Simulation summary

* ordered InAs₀.₃₇₅Sb₀.₆₂₅ in C222, -0.8% [100] uniaxial strain: PET-OMat-S (machine-learned potential) ΔE vs. the undeformed cell 0.735 meV/atom, uniaxial stress σ (positive in tension) -1.169 GPa
* ordered Ta₃W₀.₅Mo₀.₅ in I4/mmm, +1% biaxial strain in (110), no Poisson relaxation: PET-OMAD-S (machine-learned potential) ΔE vs. the undeformed cell 4.308 meV/atom, average of the two in-plane principal stresses (tension taken as positive) 3.980 GPa
* La₂Ir₃CuGa₄ in P4̄m2, -2% isotropic strain within the (110) plane: DFT-HSE06 (remark: doubtful) ΔE vs. the undeformed cell 1.231 meV/atom
* Cu₂CdGeS₂Te₂ in Fmm2, +0.75% [001] uniaxial strain: DFT-r2SCAN ΔE vs. the undeformed cell 0.162 meV/atom, uniaxial stress σ (positive in tension) 0.336 GPa
* Ga₂InPAs₂ in P3m1, -1.5% isotropic strain within the (0001) plane: GFN1-xTB (tight binding) ΔE vs. the undeformed cell 4.168 meV/atom, average of the two in-plane principal stresses (tension taken as positive) -1.887 GPa
* ordered Hf₀.₅Zr₀.₅O₂ in P4̄m2, -1.2% isotropic strain within the (001) plane: DFT-PBEsol ΔE vs. the undeformed cell 6.299 meV/atom, average of the two in-plane principal stresses (tension taken as positive) -7.394 GPa
* ordered Cd₀.₂₅Hg₀.₇₅Te in I4̄2m, +2% biaxial strain in (100), no Poisson relaxation: Stillinger-Weber (force field) ΔE vs. the undeformed cell 7.558 meV/atom, average of the two in-plane principal stresses (tension taken as positive) 1.729 GPa
* TlGaF6 in R-3, +3% biaxial strain in the (0001) plane: DFT-r2SCAN ΔE vs. the undeformed cell 1.016 meV/atom, average of the two in-plane principal stresses (tension taken as positive) 0.867 GPa
* Cu3Au-type TiPt₃, [110] axis strained by -3%, remaining dimensions unchanged: DFT-PBEsol ΔE vs. the undeformed cell 21.50 meV/atom, uniaxial stress σ (positive in tension) -15.92 GPa
* ordered Sn₀.₅Ge₀.₅Se₀.₅Te₀.₅ in R3m, -1% isotropic strain within the (101̄0) plane: mBEEF ΔE vs. the undeformed cell 1.493 meV/atom, average of the two in-plane principal stresses (tension taken as positive) -0.892 GPa
* CdHg2S2Se in R3m, -2.25% biaxial strain in the (0001) plane, other dimensions held: WC ΔE vs. the undeformed cell 12.00 meV/atom, average of the two in-plane principal stresses (tension taken as positive) -3.354 GPa
* CaPt₂Au₄ in I4/mmm, -2.4% [110] uniaxial strain: PET-OMat-S (machine-learned potential) ΔE vs. the undeformed cell 5.784 meV/atom, uniaxial stress σ (positive in tension) -4.131 GPa
* chalcopyrite ZnSiP2 in I-42d, +1.6% biaxial strain in the (001) plane, other dimensions held: PET-OMat-S+D3(BJ) (machine-learned potential) ΔE vs. the undeformed cell 6.019 meV/atom, average of the two in-plane principal stresses (tension taken as positive) 3.100 GPa
* ordered Ge₀.₁₂₅Si₀.₈₇₅ in Cm, -0.8% isotropic strain within the (010) plane: MACE-MPA-0 (machine-learned potential) ΔE vs. the undeformed cell 1.491 meV/atom, average of the two in-plane principal stresses (tension taken as positive) -1.446 GPa
* IrSbP in P21/c, +0.8% biaxial strain in the (001) plane: SevenNet-0 (machine-learned potential) ΔE vs. the undeformed cell 1.055 meV/atom, average of the two in-plane principal stresses (tension taken as positive) 1.103 GPa
* K2NiF4-type calcium orthogermanate, +1.5% [110] uniaxial strain: rigid-ion Morse (force field) ΔE vs. the undeformed cell 1.908 meV/atom, uniaxial stress σ (positive in tension) 3.426 GPa